low-cristobalite SiO₂ (101) facet terminated by single silanols at 4.9/nm², O atom (in C7H9O3Ru; bonded to O and C; one of 2 alike) of the adsorbed product of the step O-Ru(EtCp)* + O3 → O-Ru(EtCpO3)* (earlier: Ru(EtCp)(dmpd) binds at O-H and loses dmpd as Hdmpd; dmpd = 2,4-dimethylpentadienyl), coverage 0.61 per nm² by r²SCAN on r²SCAN+rVV10 geometries (remark: the product may have lower forms; less sure, as electrons probably drifted into a level that the hole pulls down) => Bader charge of O (with the core hole, counting its charge) -0.29 e, adsorbate's gain of Bader electrons with the core hole (which overstates the charge transfer) 0.13
bare (001) surface of monoclinic HfO₂, surface O atom (bonded to 2 Hf, and to Al of the adsorbate; 0.1 Å above the adsorbate-free surface's top heavy atom; one of 2 alike) beside reacted AlMe2(OiPr) (split into C4H10AlO (on Hf and O) and CH3 (on Hf)), coverage 0.95 per nm² by r²SCAN on r²SCAN+rVV10 geometries (remark: the surface is metastable, as it has a lower form; other products may be lower) => Bader charge of O (ground state) -1.46 e, Bader charge of O (with the core hole, counting its charge) -0.86 e, range of the initial-state O 1s shifts over the like atoms (highest less lowest) 0.17 eV
bixbyite In₂O₃ exposing an adsorbate-free (111) plane, surface O atom (bonded to O and 2 In; 1.2 Å below the adsorbate-free surface's top heavy atom) beside reacted F2 (split into 2 × F (on In)), coverage 0.56 per nm² by r²SCAN on r²SCAN+rVV10 geometries (remark: other products may be lower; less sure, as electrons probably drifted into a level that the hole pulls down) => Bader charge of O (with the core hole, counting its charge) -0.45 e
hexagonal La₂O₃ in P3̄m1, No. 164, lanthanum-site bismuth, charge -2, atom: O with 3 La at 2.26 to 2.34 Å, 3.4 Å from the defect by r2SCAN (remark: metastable, as the same atoms form a lower defect) => Bader charge of O (ground state) -1.34 e, change in the Bader charge of O (from the perfect crystal) 0.02 e
hydroxyl-terminated alpha-Al₂O₃(11̄02) with 4.1 terminal and 4.1 bridging OH groups per square nanometer, surface O atom (bonded to 3 Al, and to Hf of the adsorbate; 1.2 Å below the adsorbate-free surface's top heavy atom) beside intact adsorbed HfCl4, coverage 0.82 per nm² by r²SCAN on r²SCAN+rVV10 geometries (remark: a bond of the surface opens) => Bader charge of O (ground state) -1.58 e, Bader charge of O (with the core hole, counting its charge) -0.93 e
ZrO₂(1̄11) (monoclinic, hydroxylated, 2.3 terminal OH + 2.3 bridging OH + 2.3 H₂O per nm²), surface O atom (bonded to H and Zr, and to Zn of the adsorbate; 0.3 Å below the adsorbate-free surface's top heavy atom) beside the adsorbed product of the step O-H* + ZnEt2 → O-ZnEt* + C2H6, coverage 0.75 per nm² by r²SCAN on r²SCAN+rVV10 geometries (remark: the product may have lower forms) => Bader charge of O (ground state) -1.29 e, Bader charge of O (with the core hole, counting its charge) -0.84 e
cuprite Cu₂O, chlorine–sodium complex (Cl_{O}–Na_{Cu}), charge +1 by r2SCAN => Bader charge of O (one atom 2.4 Å from the defect's centre) -1.12 e, Bader charge of Cu (one atom 2.7 Å from the defect's centre) 0.49 e, Bader charge of Cu (one atom 2.9 Å from the defect's centre) 0.51 e, Bader charge of O (one atom 2.9 Å from the defect's centre) -1.13 e, Bader charge of Cu (mean over 2 atoms 3.1 Å from the defect's centre) 0.53 e, Bader charge of O (one atom 3.2 Å from the defect's centre) -1.13 e
bixbyite Sc₂O₃, aluminum–fluorine complex (Al_{Sc}–F_{O}), charge -1, on the Sc site with 6 O at 2.12 Å by r2SCAN => Bader charge of O (one atom 4.6 Å from the defect's centre) -1.38 e, Bader charge of O (one atom 4.8 Å from the defect's centre) -1.38 e, Bader charge of Sc (one atom 5.2 Å from the defect's centre) 1.90 e, Bader charge of Sc (one atom 6.2 Å from the defect's centre) 2.07 e
Ti₃AlC(001)/m-HfO₂(001)/Ti₃AlC(001) MIM structure, O atom (bonded to 2 Hf at 2.01 to 2.02 Å and 1 Ti at 2.13 Å; 2.9 Å from the defect's centre; 2.1 Å into the monoclinic HfO2(001) from the electrode's outer plane) at interstitial C (0.5 Å outside the electrode's outer plane) in a stack by r2SCAN (remark: one small model of the interface; the stack's own moments are left out) => Bader charge of O (ground state) -1.35 e, gain of electrons on the atom with a core hole (in the bands within about 1 eV of the Fermi level) -0.01
rhombohedral LaAlO₃ in R3̄c, No. 167, hafnium–nitrogen complex (Hf_{Al}–N_{O}), charge +2 by r2SCAN => Bader charge of O (one atom 2.2 Å from the defect's centre) -1.44 e, Bader charge of O (mean over 2 atoms 2.3 Å from the defect's centre) -1.45 e, Bader charge of O (one atom 2.4 Å from the defect's centre) -1.45 e, Bader charge of O (one atom 2.5 Å from the defect's centre) -1.03 e, Bader charge of La (mean over 2 atoms 2.8 Å from the defect's centre) 2.12 e, Bader charge of Al (one atom 2.8 Å from the defect's centre) 2.50 e
amorphous Ta₂O₅ with a surface OH density of 4.7 nm⁻², surface O atom (bonded to H and Ta, and to Ti of the adsorbate; 2.1 Å below the adsorbate-free surface's top heavy atom) beside the adsorbed product of the step O-H* + O-Ti(NMe2)3* → (O)2Ti(NMe2)2* + HNMe2 (earlier: Ti(NMe2)4 binds at O-H and loses NMe2 as HNMe2), coverage 0.79 per nm² by r²SCAN on r²SCAN+rVV10 geometries (remark: one small patch, and a learned potential made the glass; the surface is metastable, as it has a lower form; the product may have lower forms) => Bader charge of O (ground state) -1.29 e, Bader charge of O (with the core hole, counting its charge) -0.81 e
Ge(100)-(2×1), with one OH and one H on each dimer, and every OH on the same side of the row, surface O atom (bonded to H and Ge, and to In of the adsorbate; 0.1 Å below the adsorbate-free surface's top heavy atom) beside the adsorbed product of the step O-H* + InMe3 → O-InMe2* + CH4, coverage 0.78 per nm² by r²SCAN on r²SCAN+rVV10 geometries (remark: the product may have lower forms) => Bader charge of O (ground state) -1.27 e, Bader charge of O (with the core hole, counting its charge) -0.81 e
tetragonal CuAl₂ in I4/mcm, No. 140, interstitial-interstitial O–S complex, θ phase structure, 96-site supercell, 4.91 Å apart, sharing no host neighbours, O beside 4 Al, S beside 4 Al by r2SCAN (remark: leaves out electrons at density maxima between the atoms) => Bader charge of O -1.83 e, Bader charge of S -1.82 e
cubic MgO in Fm3̄m, No. 225, boron–scandium complex (B_{Mg}–Sc_{Mg}), charge 0 by r2SCAN => Bader charge of O (one atom 2.6 Å from the defect's centre) -1.68 e, Bader charge of O (one atom 2.9 Å from the defect's centre) -1.64 e, Bader charge of O (one atom 3.0 Å from the defect's centre) -1.61 e, Bader charge of Mg (one atom 3.1 Å from the defect's centre) 1.67 e, Bader charge of O (one atom 3.3 Å from the defect's centre) -1.62 e, Bader charge of Mg (one atom 3.5 Å from the defect's centre) 1.65 e
hydroxylated β-Ga2O3(010), with 5.8 terminal OH and 5.8 bridging OH per nm², surface O atom (bonded to 2 Ga, and to Al of the adsorbate; 1.8 Å below the adsorbate-free surface's top heavy atom) beside the adsorbed product of the step O-H* + AlCl3 → O-AlCl2* + HCl, coverage 0.73 per nm² by r²SCAN on r²SCAN+rVV10 geometries (remark: the product may have lower forms) => Bader charge of O (ground state) -1.40 e, Bader charge of O (with the core hole, counting its charge) -0.82 e
clean W(110) surface, O atom (in C4O4W; bonded to C, and to 3 W of the surface) of the adsorbed product of the step W(CO)5* → W(CO)4* + CO* (earlier: W(CO)6 dissociates at its bond to CO), coverage 0.88 per nm² by r²SCAN on r²SCAN+rVV10 geometries (remark: the product may have lower forms) => Bader charge of O (ground state) -1.15 e, Bader charge of O (with the core hole, counting its charge) -0.77 e, adsorbate's gain of Bader electrons with the core hole (which overstates the charge transfer) 0.80
ordered Hf₀.₅Zr₀.₅O₂ in Pc, No. 7, nitrogen–scandium complex (N_{O}–Sc_{Hf}), polar orthorhombic phase, Hf and Zr in alternate (001) planes, charge +2, on the O site with 2 Hf at 2.04 to 2.13 Å and 1 Zr at 2.17 Å, atom: O with 1 N at 1.47 Å, 1 Sc at 2.12 Å, 1 Zr at 2.31 Å and 1 Hf at 2.64 Å, 1.5 Å from the defect by r2SCAN => Bader charge of O (ground state) -0.91 e, change in the Bader charge of O (from the perfect crystal) 0.41 e
(2×2)-O_hcp/Ru(0001) at θ_O = 0.25, O atom (bonded to N) of intact adsorbed Co(CO)3(NO), coverage 0.99 per nm² by r²SCAN on r²SCAN+rVV10 geometries => Bader charge of O (ground state) -0.46 e, Bader charge of O (with the core hole, counting its charge) -0.45 e, adsorbate's gain of Bader electrons with the core hole (which overstates the charge transfer) 0.95
bixbyite Y₂O₃, hafnium–vacancy complex (Hf_{Y}–V_{O}), charge -1, on the Y site with 6 O at 2.25 to 2.33 Å by r2SCAN (remark: the vacancy's electrons may be shared out unevenly) => Bader charge of O (one atom 2.2 Å from the defect's centre) -1.48 e, Bader charge of O (one atom 2.3 Å from the defect's centre) -1.48 e, Bader charge of O (one atom 2.4 Å from the defect's centre) -1.45 e, Bader charge of O (one atom 2.6 Å from the defect's centre) -1.45 e, Bader charge of Y (one atom 2.8 Å from the defect's centre) 1.61 e, Bader charge of Y (one atom 2.9 Å from the defect's centre) 2.05 e
silicon (111) surface with one CH₃ bonded to every outermost atom, O atom (bonded to 2 Si of the surface; one of 2 alike) of reacted RuO4 (split into HORu (with H from the slab, on C) and 3 × O (on Si)), coverage 0.87 per nm² by r²SCAN on r²SCAN+rVV10 geometries (remark: other products may be lower) => Bader charge of O (ground state) -1.65 e, Bader charge of O (with the core hole, counting its charge) -0.97 e, adsorbate's gain of Bader electrons with the core hole (which overstates the charge transfer) 0.28, range of the initial-state O 1s shifts over the like atoms (highest less lowest) 0.09 eV